Crystal & Symmetry & System & Method & Remark & Result \\
\hline
the transition state of the gas-phase protolysis W(NH2)3F3 + NH3 → W(NH2)4F2 + HF & - & singlet path & ωB97X-D3(BJ) & - & magnitude of the imaginary frequency 423 cm-1; total Hirshfeld charge on the first reactant's atoms -0.09 e \\
layered hexagonal phase of AlN containing calcium at 16.7% and germanium at 16.7% of the cation sites, constrained to stay flat & - & no applied stress, one SQS realization with cell contents Al$_{32}$Ca$_{8}$Ge$_{8}$N$_{48}$ & DFT-r2SCAN & not checked against measurements & energy relative to the wurtzite phase 309.5 meV per formula unit \\
conversion of adsorbed CH$_{2}$CHCH$_{2}$ and adsorbed oxygen into adsorbed CH$_{2}$CHCH and adsorbed OH on Ir(100) & - & - & harmonic transition-state theory on r²SCAN+rVV10//rev-vdW-DF2 & the same calculation in rev-vdW-DF2 missed its lab check on barriers & log10 of the forward rate constant in s⁻¹ (200 °C, per site at unit coverages) 4.3; log10 of the forward rate constant in s⁻¹ (300 °C, per site at unit coverages) 5.7; log10 of the forward rate constant in s⁻¹ (400 °C, per site at unit coverages) 6.8; log10 of the backward rate constant in s⁻¹ (300 °C, per site at unit coverages) 0.6 \\
amorphous InGaZnO$_{4}$ & - & O atom (bonded to 1 In, 1 Ga and 2 Zn; 2.65 Å from the defect) at an O vacancy with one H 4.2 Å away (charge -1; as H on metal; the missing O was bonded to 2 In, 1 Ga and 1 Zn; the metals nearest to the vacant site are In at 1.6 Å, In at 2.0 Å, Zn at 2.2 Å, Ga at 3.3 Å and Ga at 3.4 Å) & HSE06 on r²SCAN geometries & such values missed their lab check; a learned potential made the glass; metals trap two of the electrons, and in HSE06 such forms are almost never as stable as charge +1; the sign means little, as η is near 1 & quadrupole coupling C_Q of ¹⁷O 3.92 MHz \\
the reaction Rh(acac)3* → Rh(acac)2* + acac* on Rh(111) precovered with 5.7 CO per nm² & - & 1.57 nm² cell, acac: acetylacetonate & harmonic transition-state theory on RPBE//rev-vdW-DF2 & the saddle has no imaginary mode on a rigid slab; any barrier to entering the layer is left out; DFT didn't follow the whole path; may be too fast, as any rise to the separated fragments isn't counted & log10 of the reaction probability per collision from the gas (300 °C, if the layer doesn't block it) -45.4 \\
I-doped In$_{2}$O$_{3}$ (Ia-3, 4.17% of O sites substituted, 1.9×10²¹ cm⁻³) & - & without spin-orbit coupling, periodic arrangement of neutral dopant atoms, undoped bulk r2SCAN cell dimensions & TASK on r²SCAN geometries & not checked against measurements & shift on doping of the lowest level into which the valence band edge splits -0.193 eV; spectral weight of the lowest level into which the valence band edge splits 12 %; shift on doping of the second-lowest level into which the valence band edge splits -0.094 eV; spectral weight of the second-lowest level into which the valence band edge splits 10 %; shift on doping of the third-lowest level into which the valence band edge splits -0.022 eV; spectral weight of the third-lowest level into which the valence band edge splits 50 % \\
wurtzite GaN & P63mc & Cr on Ga's site, charge -1, spin 2, about C3v symmetry & DFT-HSE06 & - & net spin on all the Cr atoms 3.61 electrons; net spin on all the Ga atoms 0.15 electrons; net spin on all the N atoms 0.23 electrons \\
diamond cubic silicon & Fd$\bar{3}$m & Sn-N pair (Sn$_{\mathrm{Si}}$–N$_{\mathrm{Si}}$), total magnetic moment 0 μB for q = +1 and 1 μB for q = 0 & DFT-r2SCAN & such values missed their lab check & emission width at 0 K (electron capture at charge +1) 0.05 eV \\
alpha-Al2O3 & R-3c & interstitial Fe, charge +2 & r²SCAN + T-matrix & not checked against measurements; the defect's scattering is probably a little low; a charged defect's resonance can depend on the cell's size & lowest resonant phonon-scattering frequency (sharp or broad, from the scattering phase shifts) 7.3 THz \\
a-InGaO (In:Ga = 1:2) & - & O atom (bonded to 2 In and 1 Ga; 3.94 Å from the defect) at interstitial H (charge -1; as H on metal; nearest metals In at 1.9 Å, In at 2.0 Å, Ga at 3.2 Å, Ga at 3.2 Å and In at 3.5 Å) & DFT-r2SCAN & not checked against measurements; a learned potential made the glass; usually not the lowest form at this charge; includes a lasting rearrangement of the glass; without the cell's charged background, about 0.2 eV higher per unit of positive charge; with the core hole its sign may differ & initial-state O 1s binding-energy shift (relative to its element's mean in the defect-free film) -0.08 eV; initial-state O 1s binding-energy shift (relative to the same atom without the defect) 0.01 eV \\
bare C54-phase TiSi$_{2}$(001) & - & Si atom (bonded to H and 3 N) of intact adsorbed SiH(NMe2)3, adsorption density 0.64 nm⁻² & PBEsol ΔSCF on r²SCAN+rVV10 geometries & its lab check passed, but had no case like this; the thin slab distorts; the surface is metastable, as it has a lower form; the hole is probably overscreened in this small cell & core-level Si 2p3/2 binding energy (from the Fermi level, calibrated to one measured line) 101.82 eV; core-level Si 2p3/2 binding-energy shift (relative to the substrate's own line) 2.67 eV \\
(OH + H)/Ge(100)-(2×1) (one pair per dimer, all OH on one side of the row) & - & In atom (in C2H6In; bonded to 2 C, and to 2 O of the surface) of the adsorbed product of the step O-H* + InMe3 → O-InMe2* + CH4, adsorption density 0.78 nm⁻² & HSE06 ΔSCF on r²SCAN+rVV10 geometries & its lab check passed, but had no case like this; its calibration, in a metal, may not carry over; the product may have lower forms & core-level In 3d5/2 binding energy (from the vacuum level of the adsorbate-free surface, calibrated to one measured line) 449.19 eV \\